Simulation summary

formula; case; theory; remark; Ta-F bond length in the transition state (breaking bond) [Å]; absolute value of the transition-state imaginary frequency, frozen slab [1/cm]; net QTAIM charge on the adsorbate in the transition state [e]; zero-point vibrational energy correction to the forward reaction barrier [eV]
dissociation of adsorbed TaF5 into TaF4* and F* on Si-terminated TaSi2(10-12) bearing 3.9 N(CH3)2 per nm²; 1.53 nm² of surface per periodic cell; rev-vdW-DF2; the layer rearranges into a higher form than its reference, and a lower one may exist; 2.67; 69; -1.63; 0.00